Computed values

formula, symmetry, functional, remark, result
Ta₃TiC₂, "P3m1, No. 156", SevenNet-0 (machine-learned potential), doubtful: the cell is unstable against strain in DFT, Hill shear modulus 74.52 GPa; Young's modulus (Voigt–Reuss–Hill average) 200.5 GPa; C11 342.3 GPa; C12 140.9 GPa; C13 157.9 GPa; C33 346.0 GPa
SnGeIn2S5, R3m, HSE06, -, calculated Eg 0.00 eV
AuAgNa₂Te₂, "P6̄m2, No. 187", LDA, without LO-TO splitting, top zone-centre optical mode 186 1/cm
Nb₅WC₆, "P6̄m2, No. 187", OFR2, -, electronic density of states near the Fermi level (within about 0.4 eV) 0.694 states/eV per atom